First-principles data

| compound | symmetry | theory | result |
|---|---|---|---|
| Hf2GeAs3 | P-4m2, no. 115 | PBEsol | electron-phonon resistivity at 300 K 33 micro-ohm cm |
| SrN6 | Fddd | HSE06 | theoretical min. direct gap 5.035 eV |